Within r2SCAN meta-GGA, Mn5In2N5 (#139) is found to have a formation energy of -0.42 eV per atom.